GaGe2Sb (space group I-42d, No. 122)
functional: r2SCAN+rVV10
volume per atom: 25.7 Å^3/atom

KV3O7 (space group C2/m)
functional: DFT-r2SCAN
volume per atom: 12.9 Å^3/atom